{"compound": "K2Sn2O3", "space_group": "I213", "method": "r2SCAN", "crystal density [g/cm³]": 4.13, "E_compound − E_competing phases [meV per atom]": -54, "cohesive energy [eV per atom]": 3.98, "experiment": "K2Sn2O3 (rhombohedral, R-3m): density = 3.98 g/cm³"}
{"compound": "tin monophosphide (SnP)", "space_group": "Pnnm, No. 58", "method": "HISS", "calculated HISS band gap [eV]": 0.00}